DFT results

1. the reaction Rh(EtCp)(cod)* → Rh(cyclo[CH2CH2CHCHCH2CHCHCH])(EtCp)* + H* on Rh(211) precovered with 7.9 O per nm², 1.78 nm² cell, cod: 1,5-cyclooctadiene: harmonic transition-state theory on rev-vdW-DF2 (remark: this method missed its lab check on clean surfaces' barriers; the layer rearranges into a higher form than its reference, and a lower one may exist; may be too fast, as any rise to the separated fragments isn't counted) log10 of the forward rate constant in s⁻¹ (200 °C) 1.5, log10 of the forward rate constant in s⁻¹ (300 °C) 3.3, log10 of the forward rate constant in s⁻¹ (400 °C) 4.6, log10 of the reaction probability per collision from the gas (300 °C, if the layer doesn't block it) -1.9